With GGA-PBEsol, we obtain for marcasite-type FeP2 (Pnnm) an elastic Debye temperature of 794.6 K.